Calculated properties

ωB97X-D3(BJ) gives gaseous Au(NH3)⁻ (singlet, in loosely held pieces, anion of: amminegold) a stockholder (Hirshfeld) charge on Au of -0.87 e.

PBEsol on r2SCAN geometries gives an Al atom dissolved interstitially in amorphous LaAlO$_{3}$ (q = +3 e, averaged over the simulation cells) (remark: not checked against measurements; a learned potential made the glass; a lower path may be missing) a migration energy barrier to a distance of 10 Å, referenced to the lowest site of 3.17 eV.

optB88-vdW//rev-vdW-DF2 gives bond scission in CHNH* yielding HCN* + H* on Si-terminated HfSi(210) (axes chosen so that b < c < a) (remark: not checked against measurements) a reaction energy with each species adsorbed separately of 0.28 eV.

r2SCAN+rVV10 gives a 5-atom Ir cluster on α-cristobalite SiO2(101) with 4.9 Cl per nm² (lowest heaped or upright form) (remark: may include a change of the surface itself) a minimum Ir–Ir distance within the cluster of 2.38 Å, a shortest distance to a surface O atom of 2.18 Å, a net Bader charge of the cluster of 0.03 e, a cluster net spin magnetic moment from Hirshfeld analysis of 2.8 μB and a cluster adhesion energy referenced to the unrelaxed gas-phase cluster in its supported shape (positive means bound) of 2.92 eV.